{"formula": "GaTi3N2", "sg": "No. 194", "case": "at 5 GPa", "xc": "HSE06 hybrid DFT", "volume [Å³ per atom]": 11}
{"formula": "Pt4Pd", "sg": "No. 12", "xc": "r2SCAN meta-GGA", "density of states within about 0.2 eV of the Fermi level [states/eV per atom]": 1.757}